Simulation summary

With r2SCAN-D4/SMD//B3LYP-D4, we obtain for the aqueous cleavage of the Si-Cl bond of SiH3-Cl by water (helped by HF) (3 further explicit waters, etchant at 1 mol/L, associative path) (remark: this method missed its lab check; the change with temperature is unreliable) a per-bond log10 TST rate (rate in s⁻¹) for 1 M etchant at T = 80 °C of 7.7.
Calculations on the aqueous cleavage of the Si-Sb bond of SiH2(OH)-SbH2 (a cluster model of antimony-doped silicon) by water (3 further explicit waters, in pure water, direct path with no adduct) with r2SCAN-D4/SMD//B3LYP-D4 (remark: this method missed its lab check; the change with temperature is unreliable) yield a log10 of the pseudo-first-order Eyring rate constant per bond in s⁻¹ at 80 °C in pure water of 3.5 and a log10 of the pseudo-first-order Eyring rate constant per bond in s⁻¹ at 160 °C in pure water of 3.9.